Simulation summary

Within PBEsol, a neutral In-on-Mg antisite in MgInBr3 (Pnma) (40-atom cell) (remark: doubtful) is found to have a total spin moment per cell of 0.333 μB and a highest spin moment of any atom of 0.112 μB.
Within PET-OMat-S (machine-learned potential), Pb substituting for In (site 7 of 7) in In7GaP6As2 (P3m1) (1 in 21) is found to have a substitution energy of 1.28 eV.
Neutral V_Ag (site 2 of 4) in AgAl intermetallic (I4mm) (24-atom cell, Al-rich) was studied in HSE06 (remark: doubtful: it includes the strain energy of another functional's geometry), where its E_f equals 0.60 eV.
Neutral Sb_Au in AuSn2Sb (gold tin antimonide) (R-3m) (28-atom cell) was studied in EV93, where its density of states within about 0.4 eV of the Fermi energy equals 0.446 states/eV per atom.